At the HSE06 hybrid DFT level, near-interfacial Si-site C in the SiO2/4H-SiC(1-100) system (5.6 Å inside the 4H-SiC as measured from interface 2, site with 4 bonds to C) (remark: one site in one model; shallow levels aren't counted) shows a charge state of lowest formation energy for EF from Ev to Ec of 4H-SiC of 0.00 e.